Computed values

## Zr2Ni6Si in C2/m
DFT-r2SCAN results
free-carrier plasma energy without interband screening: 3.27 eV
lowest principal unscreened plasma frequency: 2.92 eV
ħω of the lowest plasmon: 16.29 eV
localised surface plasmon Q factor (−ε1/ε2) for 633 nm light: 0.26
opaque-surface solar absorptance α_sol: 38 %
visible light transmittance of a 10 nm film: 26 %

## PuBi in Fm-3m
r2SCAN+rVV10 results
shear modulus of elasticity: 25.2 GPa
modulus of elasticity in tension: 65.0 GPa
Poisson's ratio ν: 0.29
mass density: 11.2 g/cm^3
bulk modulus under hydrostatic loading: 51.8 GPa
universal elastic anisotropy index: 4.3
experiment: density = 11.62 g/cm³ (NaCl type, X-ray density, X-ray diffraction), bulk modulus = 61 GPa (NaCl type)

## Ca3Mg2Al4 in C2/m
DFT-r2SCAN results
real relative permittivity (n² − k²) at 633 nm: -8.9
Im(ε) at 633 nm: 21

## Cs2LaCuCl6 in Fm-3m
r2SCAN+rVV10 results
Cu–Cl nearest-neighbor distance: 2.51 Å
La–Cl nearest-neighbor distance: 2.76 Å
Cs–Cl nearest-neighbor distance: 3.73 Å